Simulation summary

HSE06 predicts that zinc hexafluorogermanate (Fm$\bar{3}$m) has a calculated energy gap of 6.94 eV.
r2SCAN gives CoNi$_{6}$V$_{2}$ (Fmmm) a calculated energy gap of 0.00 eV.
HSE06 gives BaF$_{5}$Ga (P2$_{1}$) a calculated energy gap of 8.39 eV.
HSE06 gives RbPbPmCl6 (P-31c) (remark: 4f levels left out) a calculated energy gap of 5.66 eV.
HSE06 predicts that IrSeSn (P2$_{1}$/c) has a calculated energy gap of 0.91 eV.
HSE06 predicts that Bi$_{2}$FeHfO$_{6}$ (P2$_{1}$/c) has a calculated energy gap of 2.95 eV.
HSE06 gives AgBi$_{2}$CsO$_{4}$ (C2/m) a calculated energy gap of 2.97 eV.
HSE06 predicts that CuV4O11 (Cm) has a calculated energy gap of 2.48 eV.
r2SCAN+rVV10 predicts that Ag$_{2}$BaKTe$_{4}$ (I4mm) has a calculated energy gap of 0.00 eV.
HSE06 gives As$_{2}$BaCePd$_{2}$ (P$\bar{3}$m1) a calculated energy gap of 0.00 eV.
HSE06 predicts that Li$_{2}$PaS$_{3}$ (C2/m) has a calculated energy gap of 1.93 eV.
HSE06 gives ZrF4 (P21/c) a calculated energy gap of 7.85 eV.
HSE06 gives 4Hb-tantalum disulfide a calculated energy gap of 0.00 eV.
HSE06 predicts that CoGeAsO6 (C2/c) has a calculated energy gap of 2.21 eV.
HSE06 gives AcGaSe$_{3}$ (C2/m) a calculated energy gap of 2.24 eV.
HSE06 predicts that Cs$_{2}$H$_{2}$Pd (I4/mmm) has a calculated energy gap of 2.06 eV.